Calculated properties

compound & symmetry & case & method & remark & result \\
\hline
Ra$_{2}$CuPoO$_{6}$ & Fm$\bar{3}$m & polonium-site bromine, 1 in 4 & PET-MAD-S 1.6 (machine-learned potential) & - & ΔE$_{sub}$ 4.0 eV \\
W$_{4}$MoO$_{12}$ & I4/mmm & tungsten-site tantalum, 1 in 8 & r2SCAN & doubtful & net magnetic moment of the simulation cell (spin only) 4.131 μ_B \\
HfTi$_{5}$CuTe$_{2}$ & Amm2 & - & r2SCAN & - & calculated energy band gap 0.0 eV \\
ZrTiPd & P4/mmm & - & HSE06 & - & DOS within ~0.4 eV of E$_{F}$ 0.542 states/eV per atom \\